Simulation summary

Task: estimate the r²SCAN result for an In atom (bonded to 5 O; 2.88 Å from the defect) at an O vacancy (charge +2; the missing O was bonded to 3 In and 1 Zn; nearest metals In at 2.1 Å, Zn at 2.2 Å, In at 2.4 Å, In at 2.9 Å and Ga at 3.0 Å) in amorphous InGaZnO4 (remark: such values missed their lab check, which had only other elements; a learned potential made the glass).
Answer: quadrupole coupling C_Q of ¹¹⁵In -289 MHz and field-gradient asymmetry η 0.18

Task: estimate the ωB97M-V//ωB97X-D3(BJ) result for gaseous GaF(OH) (name: fluoro(hydroxo)gallium) (remark: not checked against measurements).
Answer: vertical ionization energy 9.61 eV, adiabatic ionization energy 8.48 eV, vertical electron affinity 2.00 eV, adiabatic electron affinity 2.53 eV and anion vertical detachment energy 2.98 eV

Q: What does r2SCAN on r2SCAN+rVV10 geometries give for a surface Ge atom (bonded to 3 Ge, and to Hf of the adsorbate; 0.3 Å below the adsorbate-free surface's top heavy atom) beside intact adsorbed HfCl4 on p(2×2) asymmetric-dimer reconstruction of clean Ge(100) (at a coverage of 0.78/nm²)?
A: The Bader charge of Ge (ground state) is -0.18 e and the Bader charge of Ge (with the core hole, counting its charge) is -0.47 e.

Q: What does transition-state theory on optB88-vdW//r2SCAN+rVV10 give for the reaction C6H6N* + H2 → aniline + H* at a full inhibitor layer of aniline (bound by aniline + OH* → C6H6N* + H2O; 4.2 per nm²) on Cu2O(100) with 5.6 bridging OH/nm² (model of native copper oxide) (in-plane cell area 1.43 nm², pressure of the gas 10 Pa) (remark: r2SCAN+rVV10 missed its lab check on layers' densities and losses; a higher saddle may lie on the way; a lower path may exist)?
A: The log10 of the net rate per site in s⁻¹, ignoring competing reactions (150 °C) is -15.4, the log10 of the net rate per site in s⁻¹, ignoring competing reactions (250 °C) is -11.8, the log10 of the net rate per site in s⁻¹, ignoring competing reactions (350 °C) is -9.4 and the log10 of the net rate per site in s⁻¹, ignoring competing reactions (450 °C) is -7.7.

Q: What does r²SCAN give for a Co-on-Ti substitution in macedonite (PbTiO3)?
A: The unpaired electrons (charge 0) is 5, the unpaired electrons (charge -1) is 4, the unpaired electrons (charge -2) is 3, the local moment on the Co atom (charge 0, in its PAW sphere) is 3.11 μB, the local moment on the Co atom (charge -1, in its PAW sphere) is 2.94 μB and the local moment on the Co atom (charge -2, in its PAW sphere) is 2.64 μB.

Q: What does GGA-PBEsol give for wz-Al0.75Sc0.25N with Zr and compensating vacancies on 6.25% and 2.08% of the cation lattice sites, respectively ((0001) thin film under +3% biaxial strain, one quasirandom Al32Sc12Zr3N48 supercell) (remark: the same calculation in r2SCAN+rVV10 missed its lab check)?
A: The optical permittivity perpendicular to c is 5.58 and the optical permittivity along c is 6.08.

Q: What does r2SCAN ΔSCF on r2SCAN+rVV10 geometries give for a C atom (bonded to H and 2 C, and to 2 Ru of the surface; one of 2 alike) of intact adsorbed MgCp2 on bare RuAl(110) (coverage 1.00 per nm²) (remark: not checked against measurements; partly dissociated, with a bond stretched by over 18%; at best metastable, as a reacted form is lower)?
A: The core-level C 1s binding-energy shift (relative to C bonded to H, 2 C and Mg in gaseous MgCp2, after adding the adsorbate-free surface's work function) is -0.61 eV, the initial-state part of the C 1s shift (relative to C bonded to H, 2 C and Mg in gaseous MgCp2, after adding the adsorbate-free surface's work function) is 2.04 eV and the final-state (screening) part of the C 1s shift (relative to C bonded to H, 2 C and Mg in gaseous MgCp2, after adding the adsorbate-free surface's work function) is -2.65 eV.

Task: estimate the ωB97M-V/SMD//B3LYP-D4 result for the aq. reaction producing SiF(ONH2)(OSiH3)2 + SiH3(OH) from SiF(OSiH3)3 + NH2OH (1 M in pure H2O, no dissociation, no explicit solvent waters) (remark: checked against only a few measurements).
Answer: Gibbs energy of reaction at 25 °C 19.2 kJ/mol and electronic energy of reaction 18.9 kJ/mol

Q: What does PBEsol ΔSCF on r2SCAN+rVV10 geometries give for a Cl atom (bonded to Mo, and to Zr of the surface; one of 2 alike) of intact adsorbed MoO2Cl2 on bare monoclinic ZrO2(-111) (coverage 0.75 per nm²) (remark: its lab check passed, but had no case like this; at best metastable, as a reacted form is lower)?
A: The core-level Cl 2p3/2 binding energy (from the vacuum level of the adsorbate-free surface, calibrated to one measured line) is 203.66 eV.

Task: estimate the r2SCAN+rVV10 result for one Ga atom on free-standing graphene with a trivacancy (where it lands) (remark: this method missed its lab check).
Answer: distance from the sheet's mid-plane 1.65 Å

Task: estimate the r2SCAN with HSE06 band edges result for an As interstitial defect in monoclinic HfO2 (Δμi = 0 for all elements, relative to the elemental phases) (remark: a lower state may be missing; an unsure finite-size correction; not checked against measurements).
Answer: formation energy with Fermi level in mid gap 5.07 eV and most stable charge with Fermi level in mid gap 3 e

Task: estimate the detailed balance with unit sticking on rev-vdW-DF2 result for CH3Cl adsorbed on the Al/Sc-terminated Al3Sc(111) surface (remark: this method missed its lab check on binding energies).
Answer: log10 of the desorption rate constant in s⁻¹ (200 °C) 9.1, log10 of the desorption rate constant in s⁻¹ (300 °C) 10.0 and log10 of the desorption rate constant in s⁻¹ (400 °C) 10.6